Computed values

formula	space group	method	result
tetragonal ordered NiGa0.2Al0.8	P4/mmm, no. 123	r2SCAN	electrons per atom (filled shells, Al 3p) 2.4; band centre from the Fermi level (filled shells, Al 3p) -4.61 eV
YBiO2S	P3m1	r2SCAN	electrons per atom (filled shells, O 2p) 5.0; band centre from the valence band top (filled shells, O 2p) -2.98 eV; electrons per atom (filled shells, S 3p) 4.8; band centre from the valence band top (filled shells, S 3p) -1.64 eV
orthorhombic Ga4MoTi3	Pmn21, no. 31	r2SCAN	electrons per atom (filled shells, Ga 4p) 2.3; band centre from the Fermi level (filled shells, Ga 4p) -3.36 eV
monoclinic Au2P2S6	C2/m, no. 12	r2SCAN+rVV10	electrons per atom (filled shells, Au 5d) 9.5; band centre from the Fermi level (filled shells, Au 5d) -4.16 eV; electrons per atom (filled shells, P 3p) 3.0; electrons per atom (filled shells, S 3p) 4.4; band centre from the Fermi level (filled shells, S 3p) -3.68 eV
orthorhombic GaGe5LaMn6	Amm2, no. 38	r2SCAN	electrons per atom (filled shells, Ga 4s) 1.4; band centre from the Fermi level (filled shells, Ga 4s) -6.50 eV; electrons per atom (filled shells, Ga 4p) 2.3; band centre from the Fermi level (filled shells, Ga 4p) -3.34 eV; electrons per atom (filled shells, Ge 4s) 1.5; band centre from the Fermi level (filled shells, Ge 4s) -8.81 eV
TlHgScBr6	P312	r2SCAN+rVV10	electrons per atom (filled shells, Br 4p) 5.4; band centre from the valence band top (filled shells, Br 4p) -1.94 eV
monoclinic Cr2O6Zn	C2/m, no. 12	r2SCAN+U	electrons per atom (filled shells, Zn 3d) 9.9; band centre from the valence band top (filled shells, Zn 3d) -5.36 eV; electrons per atom (filled shells, Cr 3d) 3.9; band centre from the valence band top (filled shells, Cr 3d) -4.58 eV; electrons per atom (filled shells, O 2p) 4.8; band centre from the valence band top (filled shells, O 2p) -4.01 eV
C6H6KLiO7	P-1	r2SCAN+rVV10	electrons per atom (filled shells, K 3p) 6.0; band centre from the valence band top (filled shells, K 3p) -10.94 eV; electrons per atom (filled shells, H 1s) 0.6; band centre from the valence band top (filled shells, H 1s) -5.20 eV; electrons per atom (filled shells, C 2p) 2.3; band centre from the valence band top (filled shells, C 2p) -5.03 eV
W2Te3Se	P-6m2	r2SCAN+rVV10	electrons per atom (filled shells, W 5d) 5.1; band centre from the valence band top (filled shells, W 5d) -2.72 eV; electrons per atom (filled shells, Te 5s) 1.8; band centre from the valence band top (filled shells, Te 5s) -11.45 eV; electrons per atom (filled shells, Te 5p) 4.1; band centre from the valence band top (filled shells, Te 5p) -3.34 eV
monoclinic GeKSTe2Tl	C2/m, no. 12	r2SCAN+rVV10	electrons per atom (filled shells, K 3p) 6.0; band centre from the valence band top (filled shells, K 3p) -13.92 eV; electrons per atom (filled shells, Tl 6s) 1.9; band centre from the valence band top (filled shells, Tl 6s) -4.67 eV; electrons per atom (filled shells, Tl 6p) 1.1; electrons per atom (filled shells, Ge 4s) 1.3
triclinic C9H12N4O3	P-1, no. 2	r2SCAN+rVV10	electrons per atom (filled shells, C 2p) 2.6; band centre from the valence band top (filled shells, C 2p) -5.19 eV; electrons per atom (filled shells, H 1s) 0.6; band centre from the valence band top (filled shells, H 1s) -6.63 eV; electrons per atom (filled shells, O 2p) 4.8; band centre from the valence band top (filled shells, O 2p) -3.20 eV
monoclinic Br6Sn2V	P21/c, no. 14	r2SCAN+U+rVV10	electrons per atom (filled shells, Sn 5s) 1.9; band centre from the valence band top (filled shells, Sn 5s) -5.62 eV; electrons per atom (filled shells, Sn 5p) 1.5; electrons per atom (filled shells, V 3d) 3.7; band centre from the valence band top (filled shells, V 3d) -0.85 eV; electrons per atom (filled shells, Br 4p) 5.4
trigonal AcGe2PaPt2	P-3m1, no. 164	r2SCAN	electrons per atom (filled shells, Ac 6d) 2.0; band centre from the Fermi level (filled shells, Ac 6d) -3.06 eV; electrons per atom (filled shells, Ac 5f) 0.4; band centre from the Fermi level (filled shells, Ac 5f) -2.93 eV; electrons per atom (filled shells, Pa 6d) 3.0; band centre from the Fermi level (filled shells, Pa 6d) -3.62 eV
tetragonal Cs2Te4U	I4/mmm, no. 139	r2SCAN+rVV10	electrons per atom (filled shells, Cs 5p) 6.0; band centre from the Fermi level (filled shells, Cs 5p) -8.50 eV; electrons per atom (filled shells, U 6d) 2.9; electrons per atom (filled shells, U 5f) 2.9; band centre from the Fermi level (filled shells, U 5f) -1.05 eV; electrons per atom (filled shells, Te 5s) 1.7
orthorhombic In2Pt3Sn	Cmcm, no. 63	r2SCAN	electrons per atom (filled shells, Sn 5s) 1.5; band centre from the Fermi level (filled shells, Sn 5s) -7.68 eV; electrons per atom (filled shells, Sn 5p) 2.4; band centre from the Fermi level (filled shells, Sn 5p) -3.84 eV
monoclinic DyO7Si2Tb	C2, no. 5	r2SCAN	electrons per atom (filled shells, Tb 5d) 1.1; band centre from the valence band top (filled shells, Tb 5d) -2.71 eV; electrons per atom (filled shells, Dy 5d) 1.1; band centre from the valence band top (filled shells, Dy 5d) -2.72 eV; electrons per atom (filled shells, Si 3p) 0.9; band centre from the valence band top (filled shells, Si 3p) -3.86 eV
monoclinic Hf5N6Ta	C2/m, no. 12	r2SCAN	electrons per atom (filled shells, Hf 5d) 2.4; band centre from the Fermi level (filled shells, Hf 5d) -5.02 eV; electrons per atom (filled shells, Ta 5d) 3.5; band centre from the Fermi level (filled shells, Ta 5d) -3.86 eV; electrons per atom (filled shells, N 2p) 4.1; band centre from the Fermi level (filled shells, N 2p) -6.13 eV
BaPtZnSn2	P4/nmm	r2SCAN	electrons per atom (filled shells, Sn 5s) 1.6; band centre from the Fermi level (filled shells, Sn 5s) -7.45 eV; electrons per atom (filled shells, Sn 5p) 3.3; band centre from the Fermi level (filled shells, Sn 5p) -2.71 eV
cubic CuHfNiSc	F-43m, no. 216	r2SCAN	electrons per atom (filled shells, Cu 3d) 9.6; band centre from the Fermi level (filled shells, Cu 3d) -3.67 eV
tetragonal Au2BaGaGe	P4/nmm, no. 129	r2SCAN	electrons per atom (filled shells, Ga 4p) 2.4; band centre from the Fermi level (filled shells, Ga 4p) -2.95 eV; electrons per atom (filled shells, Ge 4s) 1.7; band centre from the Fermi level (filled shells, Ge 4s) -8.36 eV; electrons per atom (filled shells, Ge 4p) 3.3; band centre from the Fermi level (filled shells, Ge 4p) -2.88 eV
tetragonal MoPt3Rh4	I4/mmm, no. 139	r2SCAN	electrons per atom (filled shells, Mo 4d) 5.0; band centre from the Fermi level (filled shells, Mo 4d) -3.67 eV; electrons per atom (filled shells, Rh 4d) 8.2; band centre from the Fermi level (filled shells, Rh 4d) -3.05 eV; electrons per atom (filled shells, Pt 5d) 8.8; band centre from the Fermi level (filled shells, Pt 5d) -3.96 eV
monoclinic Bi2Cs2PuS6	C2/m, no. 12	r2SCAN+rVV10	electrons per atom (filled shells, Cs 5p) 6.0; band centre from the valence band top (filled shells, Cs 5p) -8.24 eV; electrons per atom (filled shells, Bi 6s) 2.0; band centre from the valence band top (filled shells, Bi 6s) -9.62 eV; electrons per atom (filled shells, Bi 6p) 2.1; electrons per atom (filled shells, Pu 6d) 2.4
Ca3Al11	Immm	r2SCAN	electrons per atom (filled shells, Al 3p) 2.4; band centre from the Fermi level (filled shells, Al 3p) -3.29 eV
tetragonal At2FRb	P4/mmm, no. 123	r2SCAN+rVV10	electrons per atom (filled shells, Rb 4p) 6.0; band centre from the valence band top (filled shells, Rb 4p) -11.02 eV; electrons per atom (filled shells, At 6p) 4.9; band centre from the valence band top (filled shells, At 6p) -2.17 eV; electrons per atom (filled shells, F 2p) 5.7; band centre from the valence band top (filled shells, F 2p) -4.19 eV